First-principles data

When a (0001)-oriented Sc₄IrPt₂ surface [No. 166] is calculated with the study of adsorption in BEEF-vdW (on RPBE's structures), the BEEF-vdW ensemble uncertainty in the H adsorption energy is 0.10 eV, the BEEF-vdW ensemble spread in ΔE_ads(CH₃) is 0.19 eV and the BEEF-vdW error estimate for the adsorption energy of H relative to that of CH₃ is 0.25 eV.
We ran the study of adsorption in BEEF-vdW (on RPBE's structures) on a (10-12)-oriented NdZnGa surface [No. 186] and found that its BEEF-vdW ensemble uncertainty in the H adsorption energy is 0.07 eV, its BEEF-vdW ensemble spread in ΔE_ads(CO) is 0.19 eV and its BEEF-vdW error estimate for the adsorption energy of H relative to that of CO is 0.14 eV.
When a (130)-oriented Zr₃CAs surface [No. 63] is calculated with the study of adsorption in BEEF-vdW (on RPBE's structures), the BEEF-vdW ensemble uncertainty in the H adsorption energy is 0.09 eV.
We ran the study of adsorption in BEEF-vdW (on RPBE's structures) on a (0001)-oriented Nb₂CBi₂ surface [No. 166] and found that its BEEF-vdW ensemble uncertainty in the H adsorption energy is 0.12 eV.